With ωB97M-V//r2SCAN+rVV10 with a CCSD(T) cluster correction, we obtain for the reaction Si3H8(g) + H* → SiH3* + Si2H6(g) (exchange with a surface group; the molecule's Si atom gives one of its own H atoms to the leaving group, and takes the surface's) at a surface Si atom on H-terminated Si(111) (surface supercell of 1.15 nm²) (remark: not checked against measurements) a pre-reaction adsorption energy, negative when bound of -0.39 eV, an overall reaction energy, from separated reactants to separated products of -0.30 eV, a reaction energy excluding product desorption (separated reactants to adsorbed products) of -0.63 eV and a desorption energy of the gaseous product of 0.32 eV.

Calculations on the reaction O-Hf(C5H5)(NMe2)2* + H2S → O-Hf(C5H5)(NMe2)(SH)* + HNMe2 (co-reactant's ligand exchange; following O-H* + HfCp(NMe2)3 → O-Hf(C5H5)(NMe2)2* + HNMe2; the grafted Hf is bonded to one O of the surface) on α-cristobalite SiO2(101) with 4.9 single silanols per nm² (1.63 nm² cell) with r2SCAN+rVV10 (remark: not checked against measurements) yield a pre-reaction adsorption energy, negative when bound of -0.45 eV, an overall reaction energy, from separated reactants to separated products of -0.20 eV, a ΔE$_{rxn}$ from the separated reactants to the separated products, at the most favourable site found of -0.40 eV, a reaction energy excluding product desorption (separated reactants to adsorbed products) of -0.69 eV and a desorption energy of the gaseous product of 0.49 eV.